Simulation summary

We ran r²SCAN+U on 2H-CsNiF3 and found that its n-type DOS effective mass is 19 m_0, its effective density of states for electrons at room temperature is 2e+21 per cm³, its energy of the next same-spin conduction band above the lowest conduction band is 0.00 eV, its absolute energy difference between the majority- and minority-spin conduction band edges is 0.70 eV, its effective mass (holes) is 10 m_0 and its m*_DOS,h is 12 m_0.
We ran DFT-r2SCAN on Ho3(SeO3)4F in P63mc, hexagonal and found that its n-type DOS effective mass is 11 m_0, its effective density of states for electrons at room temperature is 8.7e+20 per cm³, its spacing of the two lowest CBs is 0.03 eV, its effective mass (holes) is 2.5 m_0, its m*_DOS,h is 2.4 m_0 and its effective density of states for holes at room temperature is 9.2e+19 per cm³.
When Li4Dy3YS8 in R-3m, rhombohedral is calculated with DFT-r2SCAN, the n-type DOS effective mass is 1.1 m_0, the effective density of states for electrons at room temperature is 3e+19 per cm³, the spacing of the two lowest CBs is 0.00 eV, the effective mass (holes) is 0.96 m_0, the m*_DOS,h is 2.7 m_0 and the effective density of states for holes at room temperature is 1.1e+20 per cm³.
We ran DFT-r2SCAN on NaAgZrS3 in P21/m, monoclinic and found that its n-type DOS effective mass is 3.6 m_0, its effective density of states for electrons at room temperature is 1.7e+20 per cm³, its spacing of the two lowest CBs is 0.11 eV, its effective mass (holes) is 1.5 m_0, its m*_DOS,h is 3.3 m_0 and its effective density of states for holes at room temperature is 1.5e+20 per cm³.